First-principles data

wurtzite CoO(0001) with 5.7 bridging OH per nm² (a model of cobalt's native oxide), reaction C4H9O3P* + H* + H2O → BuPO3H2 + OH* at a full inhibitor layer of butylphosphonic acid (bound by BuPO3H2 → PC4H10O3* + H*; 2.8 per nm²), 1.40 nm² cell, gas at 10 Pa / transition-state theory on HSE06-D3(BJ)//r2SCAN+rVV10 (remark: r2SCAN+rVV10 missed its lab check on layers' densities and losses; a higher saddle may lie on the way; an unconfirmed saddle; with estimated vibrations) / log10 γ (γ = reaction probability per collision) at 250 °C -15.5
Cu2O(100) with 5.6 bridging OH per nm² (a model of copper's native oxide), carrying the product of O-H* + RuCpEt(CO)2 → O-RuEt(CO)2* + CpH, reaction RuEt(CO)2* + H2 → RuH(CO)2* + C2H6, surface cell area 1.43 nm² / r2SCAN+rVV10 (remark: not checked against measurements; its electronic state is in doubt; the path was followed in a higher electronic state; the precursor's own reaction is doubtful) / ΔE_rxn (separated reactants → adsorbed products) -0.01 eV / product desorption energy 0.34 eV
Si-OH/Ge-H-terminated Si₀.₅Ge₀.₅(100), every dimer having OH on its Si and H on its Ge, on alternate sides of the row, reaction Ge-H* + MoOCl4 → Ge-(MoOCl4·H)*, surface cell area 1.22 nm² / rev-vdW-DF2//r2SCAN+rVV10 (remark: not checked against measurements; one random arrangement of the alloy) / ΔE_rxn (separated reactants → adsorbed products) -0.60 eV
TiN(111), with a full layer of NH in the places of the next N, reaction N-H* + MoOCl4 → N-MoCl4(OH)*, 0.93 nm² cell / rev-vdW-DF2//r2SCAN+rVV10 (remark: r2SCAN+rVV10 missed its lab check on barriers; crowded by its periodic images; the adsorbed molecule is an ion) / surface reaction barrier starting from the adsorbed state 1.53 eV
clean (001) surface of C54-TiSi₂, reaction C5H7O2* + H2 → Hacac + H* at a full inhibitor layer of acetylacetone (enol) (bound by Hacac → C5H7O2* + H*; 2.6 per nm²), surface cell area 1.57 nm² / optB88-vdW//r2SCAN+rVV10 (remark: r2SCAN+rVV10 missed its lab check on layers' densities and losses; the slab has a lower form) / net reaction energy with reactants and products at infinite separation 2.72 eV
methylated amorphous SiO2 (a model of SiOCH), with 2.8 Si-CH3 and 1.4 OH per nm², reaction O-H* + Ru(acac)2(CO)2 → O-Ru(acac)(CO)2* + Hacac (Ru(acac)2(CO)2 = bis(acetylacetonato)dicarbonylruthenium) at a full inhibitor layer of (dimethylamino)trimethylsilane (bound by SiMe3(NMe2) + H* → SiC3H9* + C2H7N; 0.7 per nm²), 1.45 nm² cell, gas at 10 Pa / transition-state theory on rev-vdW-DF2//r2SCAN+rVV10 (remark: not checked against measurements; from a constrained structure, not a true saddle; one patch of a glass that a learned potential made; the slab may have a lower form; the top may be a constrained point on the way into the layer; with estimated vibrations) / log10 of the site-normalized net reaction rate in s⁻¹ at 150 °C, with competing channels neglected -15.6 / log10 of the site-normalized net reaction rate in s⁻¹ at 250 °C, with competing channels neglected -12.3 / log10 of the site-normalized net reaction rate in s⁻¹ at 350 °C, with competing channels neglected -10.6
amorphous HfO₂ surface bearing 6.7 OH groups per nm², reaction Hf(NEtMe)4 → HfC12H32N4(H)* (in which the surface's O-H bond parts, with what it took from the surface in brackets; Hf(NEtMe)4 = tetrakis(ethylmethylamido)hafnium) at a full inhibitor layer of butylphosphonic acid (bound by BuPO3H2 + OH* → PC4H10O3* + H2O; 3.3 per nm²), less one molecule per cell,, supercell area 1.19 nm², p_gas = 10 Pa / transition-state theory on rev-vdW-DF2//r2SCAN+rVV10 (remark: not checked against measurements; from a constrained structure, not a true saddle; one patch of a glass that a learned potential made; the product can fall back, so it assumes a further step that takes 1 s; with estimated vibrations) / log10 of the site-normalized net reaction rate in s⁻¹ at 150 °C, with competing channels neglected 0.2 / log10 of the site-normalized net reaction rate in s⁻¹ at 250 °C, with competing channels neglected -3.4 / log10 of the site-normalized net reaction rate in s⁻¹ at 350 °C, with competing channels neglected -5.8
model native oxide of Mo: a-MoO₃, 4.1 OH nm⁻², reaction [C5H4N]H* + HfCl4 → [C5H4N]HfCl3* + HCl at a full inhibitor layer of pyridine (bound by pyridine → C5H4N* + H*; 2.0 per nm²), surface cell area 1.46 nm² / optB88-vdW//r2SCAN+rVV10 (remark: not checked against measurements; from a constrained structure, not a true saddle; its electronic state is in doubt; one patch of a glass that a learned potential made) / surface reaction barrier starting from the adsorbed state 2.05 eV
bare TaN(100), cubic phase, distorted, reaction MoO2Cl2 → MoOCl2* + O* at a full inhibitor layer of pyridine (bound by pyridine → C5H4N* + ½ H2; 5.2 per nm²), supercell area 1.54 nm², p_gas = 10 Pa / transition-state theory on r2SCAN+rVV10 (remark: not checked against measurements; the adsorbed precursor is ionized, so this holds only at about one per cell; the ideal slab's distortion is peculiar to this cell; the product can fall back, so it assumes a further step that takes 1 s; the reference layer relaxed to a lower form; with estimated vibrations) / log10 of the site-normalized net reaction rate in s⁻¹ at 250 °C, with competing channels neglected -7.7 / log10 of the site-normalized net reaction rate in s⁻¹ at 400 °C, with competing channels neglected -7.0 / log10 of the site-normalized net reaction rate in s⁻¹ at 550 °C, with competing channels neglected -8.3
clean (111) surface of rhodium, bis(ethylcyclopentadienyl)ruthenium adsorbed on a full inhibitor layer of aniline (bound by aniline → C6H6N* + ½ H2; 3.0 per nm²), surface cell area 0.99 nm² / transition-state theory on optB88-vdW//r2SCAN+rVV10 (remark: not checked against measurements; crowded by its periodic images; its electronic state is in doubt; r2SCAN+rVV10's magnetism here may be an artefact; with estimated vibrations) / Arrhenius Ea for molecular desorption at 250 °C 1.32 eV / log10 of the first-order rate constant for molecular desorption in s⁻¹ at 150 °C 2.5 / log10 of the first-order rate constant for molecular desorption in s⁻¹ at 250 °C 5.5 / log10 of the first-order rate constant for molecular desorption in s⁻¹ at 350 °C 7.5
disordered RuO₂/Ru(0001) with 3.8 OH nm⁻², a stand-in for ruthenium's native oxide, reaction O-H* + Ti(NMe2)4 → O-Ti(NMe2)3* + HNMe2 (Ti(NMe2)4 = tetrakis(dimethylamido)titanium), supercell area 1.57 nm², p_gas = 10 Pa / transition-state theory on rev-vdW-DF2//r2SCAN+rVV10 (remark: this method missed its lab check on sticking probabilities; a structure isn't fully relaxed; its electronic state is in doubt; one patch of a glass that a learned potential made) / base-10 logarithm of the reverse rate coefficient in s⁻¹ at 250 °C 6.3 / log10 γ (γ = reaction probability per collision) at 250 °C 0.0
clean (110) surface of tungsten, reaction MoCp2H2 → MoH(C5H5)2* + H* (MoCp2H2 = bis(cyclopentadienyl)dihydridomolybdenum) at a full inhibitor layer of aniline (bound by aniline → C6H6N* + ½ H2; 2.7 per nm²), less one molecule per cell,, surface cell area 1.48 nm² / optB88-vdW//r2SCAN+rVV10 (remark: not checked against measurements; from a constrained structure, not a true saddle) / transition-state energy relative to the separated reactants -1.00 eV / surface reaction barrier starting from the adsorbed state 0.56 eV / ΔE‡ shift of the TS level by the inhibitor (inhibited − uninhibited, best site on each) 3.26 eV
bare Cu(111), HfCl4 adsorbed on a full inhibitor layer of FC6H4NH2 (bound by FC6H4NH2 → C6H5NF* + ½ H2; 5.4 per nm²), 1.48 nm² cell / rev-vdW-DF2//r2SCAN+rVV10 (remark: not checked against measurements) / molecular adsorption energy (negative if bound) -0.37 eV
rutile SnO₂(110) with 4.7 nm⁻² terminal OH and 4.7 nm⁻² bridging OH, reaction O-H* + Hf(NMe2)4 → O-Hf(NMe2)3* + HNMe2 (Hf(NMe2)4 = tetrakis(dimethylamido)hafnium) at a full inhibitor layer of (dimethylamino)trimethylsilane (bound by SiMe3(NMe2) + H* → SiC3H9* + C2H7N; 2.3 per nm²), surface cell area 1.29 nm² / rev-vdW-DF2//r2SCAN+rVV10 (remark: not checked against measurements; from a constrained structure, not a true saddle; may be too low, as electrons probably enter the slab's coarsely sampled conduction band; sensitive to the slab's thickness) / transition-state energy relative to the separated reactants 2.01 eV / surface reaction barrier starting from the adsorbed state 2.57 eV
amorphous Al2O3 with 7.2 OH per nm², reaction O-H* + RuO4 → O-RuO3(OH)*, 1.11 nm² cell / r2SCAN+rVV10 (remark: this method missed its lab check on barriers; includes a surface proton's move; one patch of a glass that a learned potential made; the slab has a lower form) / surface reaction barrier starting from the adsorbed state 1.61 eV
bare Ta(110), reaction Ru(tmm)(CO)3 → C7H5O3Ru* + H* (by C-H scission; Ru(tmm)(CO)3 = tricarbonyl(trimethylenemethane)ruthenium), 1.23 nm² cell, gas at 10 Pa / transition-state theory on rev-vdW-DF2//r2SCAN+rVV10 (remark: this method missed its lab check on sticking probabilities; the adsorbed molecule has a nearly broken bond) / log10 of the site-normalized net reaction rate in s⁻¹ at 150 °C, with competing channels neglected 4.2 / log10 of the site-normalized net reaction rate in s⁻¹ at 250 °C, with competing channels neglected 4.2 / log10 of the site-normalized net reaction rate in s⁻¹ at 350 °C, with competing channels neglected 4.1 / log10 of the site-normalized net reaction rate in s⁻¹ at 450 °C, with competing channels neglected 4.1
Si(100)-(2×1), with one Cl on each dimer atom, reaction RuCp2 → Ru(C5H5)* + C5H5* (opening one of the surface's Si-Si bonds; RuCp2 = bis(cyclopentadienyl)ruthenium), 1.18 nm² cell / HSE06-D3(BJ)//r2SCAN+rVV10 (remark: r2SCAN+rVV10 missed its lab check on barriers) / surface reaction barrier starting from the adsorbed state 3.66 eV / transition-state energy relative to the separated reactants 3.08 eV
a-WO₃ surface (4.1 OH nm⁻²) representing the native oxide of tungsten, reaction Mo(MeCp)(CO)2(NO) → Mo(MeCp)(CO)(NO)* + CO (Mo(MeCp)(CO)2(NO) = dicarbonyl(methylcyclopentadienyl)(nitrosyl)molybdenum), supercell area 1.46 nm², p_gas = 10 Pa / transition-state theory on rev-vdW-DF2//r2SCAN+rVV10 (remark: this method missed its lab check on sticking probabilities; a lower path may exist; one patch of a glass that a learned potential made; with estimated vibrations) / log10 of the rate constant from the adsorbed state in s⁻¹ at 250 °C -0.2
SiC (4H polytype, (0001) surface, one H bound to each top Si), reaction Si-H* + MoCl5 → Si-MoCl4* + HCl, surface cell area 0.98 nm² / HSE06-D3(BJ)//r2SCAN+rVV10 (remark: r2SCAN+rVV10 missed its lab check on barriers; from a constrained structure, not a true saddle; on the hexagonally stacked one of this polytype's two terraces) / surface reaction barrier starting from the adsorbed state 1.54 eV / transition-state energy relative to the separated reactants 0.97 eV
bare Ru(0001), reaction NiCp2 → Ni(C5H5)* + C5H5* (NiCp2 = bis(cyclopentadienyl)nickel) at a full inhibitor layer of (dimethylamino)trimethylsilane (bound by SiMe3(NMe2) → SiC5H14N* + ½ H2; 1.9 per nm²), 1.57 nm² cell, gas at 10 Pa / transition-state theory on rev-vdW-DF2//r2SCAN+rVV10 (remark: not checked against measurements; from a constrained structure, not a true saddle; the inhibitors move aside, over an unknown barrier; the top may be a constrained point on the way into the layer; with estimated vibrations) / log10 of the site-normalized net reaction rate in s⁻¹ at 150 °C, with competing channels neglected -7.9 / log10 of the site-normalized net reaction rate in s⁻¹ at 250 °C, with competing channels neglected -6.5 / log10 of the site-normalized net reaction rate in s⁻¹ at 350 °C, with competing channels neglected -5.5
amorphous Si3N4 with 4.3 NH2 and 4.3 NH per nm², reaction [C2H4S2]H* + Ru(EtCp)2 → [C2H4S2]Ru(EtCp)* + EtCpH (Ru(EtCp)2 = bis(ethylcyclopentadienyl)ruthenium) at a full inhibitor layer of 1,2-ethanedithiol (bound by ethanedithiol + NH2* → C2H5S2* + NH3; 3.4 per nm²), 1.16 nm² cell / optB88-vdW//r2SCAN+rVV10 (remark: not checked against measurements; its edge-sharing tetrahedra may be unusually reactive; one patch of a glass that a learned potential made; the reference layer relaxed to a lower form; the slab has a lower form) / transition-state energy relative to the separated reactants 0.61 eV / ΔE_rxn (separated reactants → adsorbed products) -0.42 eV / net reaction energy with reactants and products at infinite separation 0.28 eV
clean (111) surface of platinum, reaction Hf(NMe2)4 → C8H23HfN4* + H* (by C-H scission; Hf(NMe2)4 = tetrakis(dimethylamido)hafnium) at a full inhibitor layer of butylphosphonic acid (bound by BuPO3H2 → PC4H10O3* + ½ H2; 4.8 per nm²), less one molecule per cell,, surface cell area 1.67 nm² / r2SCAN+rVV10 (remark: the reference layer relaxed to a lower form) / dTS(C–H), reacting atoms 1.39 Å / dTS(H–Pt), reacting atoms 1.89 Å / dTS(C–Pt), reacting atoms 3.24 Å
hydroxylated (0001) face of hexagonal La₂O₃ at an areal OH density of 10.0 nm⁻², reaction [C4H9S]* + HfCl4 → Cl* + [C4H9S]HfCl3 at a full inhibitor layer of butanethiol (bound by BuSH + OH* → C4H9S* + H2O; 5.8 per nm²), less one molecule per cell,, surface cell area 1.20 nm² / r2SCAN+rVV10 (remark: not checked against measurements; from a constrained structure, not a true saddle; other bonds change too; the slab has a lower form; the surface has many forms, and lower ones may exist; the true top may be higher) / transition-state energy relative to the separated reactants 0.26 eV / surface reaction barrier starting from the adsorbed state 0.82 eV
hydroxylated monoclinic ZrO2(-111), with 4.5 bridging OH per nm², reaction Ru(acac)2(CO)2 → Ru(acac)2(CO)* + CO (Ru(acac)2(CO)2 = bis(acetylacetonato)dicarbonylruthenium), 1.33 nm² cell / r2SCAN+rVV10 (remark: this method missed its lab check on barriers; crowded by its periodic images; includes a rearrangement of the surface; the adsorbed molecule has a nearly broken bond) / surface reaction barrier starting from the adsorbed state 2.81 eV
bare NiAl(110), bis(ethylcyclopentadienyl)ruthenium adsorbed on a full inhibitor layer of butanethiol (bound by BuSH → C4H9S* + ½ H2; 6.5 per nm²), 0.92 nm² cell / r2SCAN+rVV10 (remark: crowded by its periodic images) / minimum distance between hydrogen atoms of the molecule and hydrogen atoms of the inhibitors 2.19 Å / precursor Ru height relative to the top of the undisturbed layer (highest heavy atom) 4.1 Å / total Bader charge of the adsorbed molecule 0.01 e